Calculated properties

| crystal | symmetry | case | functional | result |
|---|---|---|---|---|
| LaSbSiO$_{6}$ | P312, #149 | - | r2SCAN meta-GGA | mass density 5.61 g/cm³; energy relative to competing phases 35 meV/atom; E$_{coh}$ per atom 5.82 eV atom⁻¹ |
| Tl4Ni3PdO14 | R-3m | temperature: 900, bands: hse06, carriers: electrons, doping: 19 | phonons at Γ and the response to a field (r2SCAN+U) | static permittivity entered in the AMSET transport calculation 20.3; polar phonon effective energy ħω_eff 30 meV |
| VMn2Co3Ge3 | Pnma | - | r2SCAN meta-GGA | mean atomic volume 13.0 Å³/atom |
| RuPdAl2 | P4/mmm | (211) surface | r2SCAN meta-GGA | E$_{vac}$ − E$_{F}$ 4.47 eV |